Simulation summary

## Sb_Si at the NiSi₂(001)/Si(001) interface, 0.84×10¹⁴/cm²
r²SCAN results
remark: an idealized interface; this method failed its lab check
segregation energy (from the interior of Si): -0.27 eV
segregation energy (from the interior of NiSi2): -1.27 eV

## monolayer PtTeSe stacked on monolayer WSi₂N₄
HSE06 with r²SCAN's spin-orbit shift results
calculated lower sheet's gap: 2.730 eV
calculated upper sheet's gap: 1.131 eV